formula	symmetry	functional	near-Fermi-level density of states (DOS, window half-width ≈ 0.2 eV) [states/eV per atom]
Y4C2SbAs	P-6m2	LAK	0.266